HP2-silicon disulfide (space group #14) by r2SCAN → nearest neighbours (Si–S) 2.13 Å
Sn3Te2S (space group Immm), (011) surface, ending in half a plane of S over Sn by r²SCAN+rVV10 → surface energy 0.3 J/m2
monoclinic antimony trisulfide (Sb2S3) (space group #12), Cl substituting for S, site 4i at 0.43 0 0.15 by r²SCAN+rVV10 with HSE06 band edges → transition level above valence band (+1/-1) 1.43 eV, transition level below conduction band (+1/-1) 0.34 eV
cubic AlTi3N (space group #221), dilute Cu solute by r2SCAN (remark: it replaces Al) → heat of solution at saturation 0.04 eV, change of volume -2.8 Å³ per solute atom
silicon (Si), substitutional Pb, in the growth that favours it most by r²SCAN with HSE06 band edges → formation energy with Fermi level in mid gap 1.37 eV
Zr2TiN (space group Immm), (101) surface, ending in Zr over TiN by r2SCAN → tensile surface stress averaged over directions 1.3 N/m
monoclinic C10H14CuIS2 (space group #12) by r²SCAN+rVV10 → energy above hull 94 meV/atom, cohesive energy 4.43 eV/atom, density 2.05 g/cm³, formation energy with spin-orbit coupling -0.089 eV/atom
trigonal RhSrTeO6 (10-10) (space group #163), outermost layer Te (out of RhTe), subsurface half a plane of O, half a plane of O, Rh (out of RhTe) and Sr2O4 by r2SCAN → tensile surface stress averaged over directions 0.7 N/m
monoclinic sodium ditellurite (Na2Te2O5) (space group #15), Na antisite on the Te site, site 8f at 0.06 0.5 0.18 by r²SCAN with HSE06 band edges (remark: further charges may be stable) → unpaired electrons (charge +1) 0.00, unpaired electrons (charge -1) 0.00, unpaired electrons (charge -2) 1, unpaired electrons (charge -3) 0.00
orthorhombic ZnMgSe2 (space group #26), Se self-interstitial, in the growth that favours it most by r²SCAN+rVV10 with HSE06 band edges (remark: further charges may be stable) → formation energy with Fermi level at valence band top (charge 0) 1.15 eV, formation energy with Fermi level at valence band top (charge -2) 6.58 eV
CuAl0.375Ga0.625Se2 (space group #122), random alloy by r2SCAN → energy of formation -0.6 eV/atom
rock-salt yttrium bismuthide (111) (space group #225), outermost layer half a plane of Bi, subsurface Y by r²SCAN+rVV10 → work function 4.9 eV